Computed values

Within HSE, As1 Li1 Mg3 Si1 in Pmm2 is found to have a calculated Eg of 0.73 eV. Within HSE, Ba2 Hf1 O4 in I4/mmm is found to have a calculated Eg of 4.86 eV.